DFT results

crystal  symmetry  case  method  remark  defect formation energy [eV]
LaRhPtAl2  P4/nmm  neutral lanthanum monovacancy, 30-atom cell, μi = μi(pure element)  DFT-PBEsol  -  4.23
Pd5Cu2Sb  C2/m  neutral Pd vacancy (next to 8 Pd and 4 Sb), 32-atom cell, from the pure elements  DFT-PBEsol  -  0.71
La8Ge3AsTe4  R-3m  neutral germanium monovacancy, 32-atom cell, μi = μi(pure element)  DFT-r2SCAN  -  2.95
ScTiSnN  P-3m1  neutral Sn-on-Ti antisite, 32-atom cell, from the pure elements  DFT-r2SCAN  -  4.99
Sr5Au2Ga  Fmmm  neutral Sr vacancy (4-fold site), 32-atom cell, from the pure elements  PET-OMat-S (machine-learned potential)  -  0.59
TaW2Mo  F-43m  neutral molybdenum monovacancy, 32-atom cell, μi = μi(pure element)  DFT-HSE06  doubtful: it includes the strain energy of another functional's geometry  4.33
HgZn2SSe2  Pm  neutral zinc monovacancy (site 1 of 4), 24-atom cell, μi = μi(pure element)  AM05  doubtful: it includes the strain energy of another functional's geometry  3.01
Cs2Lu2Bi2S  I4/mmm  neutral bismuth monovacancy, 35-atom cell, μi = μi(pure element)  DFT-r2SCAN  -  2.57
TiPt6Ga  P4/mmm  neutral gallium-on-platinum antisite (next to 2 Ga, 8 Pt and 2 Ti), 32-atom cell, μi = μi(pure element)  DFT-PBEsol  doubtful  -0.34
ZrTi3Pd12  P4/mmm  neutral Ti vacancy (site 1 of 2), 32-atom cell, from the pure elements  DFT-HSE06  doubtful: it includes the strain energy of another functional's geometry  2.82
half-Heusler ZrIrAs  F-43m  neutral As vacancy, 48-atom cell, from the pure elements  LAK  doubtful: it includes the strain energy of another functional's geometry  4.66
Mg3Y3Zn2Al  P31m  neutral aluminum-on-magnesium antisite, 27-atom cell, μi = μi(pure element)  MS0  doubtful: it includes the strain energy of another functional's geometry  -0.48
CsRb2Ag3As2  R-3m  neutral rubidium monovacancy, 32-atom cell, μi = μi(pure element)  DFT (LDA)  doubtful: it includes the strain energy of another functional's geometry  2.16
Ba2BiNbO6  R3  neutral barium monovacancy (site 1 of 2), 30-atom cell, μi = μi(pure element)  optB88-vdW  doubtful: it includes the strain energy of another functional's geometry  6.77
InGaAl2N4  P3m1  neutral indium monovacancy (site 2 of 2), 48-atom cell, μi = μi(pure element)  DFT (LDA)  doubtful: it includes the strain energy of another functional's geometry  6.19
TaVW4Mo2  P-4m2  neutral tungsten monovacancy (site 3 of 3), 32-atom cell, μi = μi(pure element)  TM  doubtful: it includes the strain energy of another functional's geometry  4.35
Al2Se5  C2/m  neutral selenium monovacancy (3-fold site), Se-rich limit, 42-atom supercell  r2SCAN+D3(BJ)  doubtful: the cell's symmetry or starting geometry may have kept it from a lower structure  3.64
Nb4AuSiC2  P-6m2  neutral silicon-on-carbon antisite, 32-atom cell, μi = μi(pure element)  r2SCAN-L  doubtful: it includes the strain energy of another functional's geometry  3.07
Y8GaGe3Te4  R-3m  neutral germanium-on-tellurium antisite (site 1 of 2), 32-atom cell, μi = μi(pure element)  DFT-PBEsol  -  1.84
CuHgSI  Pna21  neutral sulfur self-interstitial, 32-atom cell, μi = μi(pure element)  DFT-HSE06  doubtful: it includes the strain energy of another functional's geometry  1.33
Cs3KAu2P2  Pm  neutral P vacancy (site 1 of 2), 32-atom cell, from the pure elements  DFT-PBEsol  -  2.52
MnBi2S4  C2/m  neutral bismuth monovacancy (7-fold site), 28-atom cell, μi = μi(pure element)  MS1  not the ground state; doubtful: it includes the strain energy of another functional's geometry  1.70
Zn8S4Se3Te  Pmm2  neutral selenium monovacancy (site 2 of 2), 32-atom cell, μi = μi(pure element)  DFT-HSE06  -  3.70
ZrCu9In2  R-3m  neutral indium monovacancy, 36-atom cell, μi = μi(pure element)  WC  doubtful: it includes the strain energy of another functional's geometry  2.03